B2GP-PLYP-D3(BJ)//ωB97X-D3(BJ) gives gaseous BMe2 (name: dimethylboron) a first adiabatic ionization energy of 5.99 eV.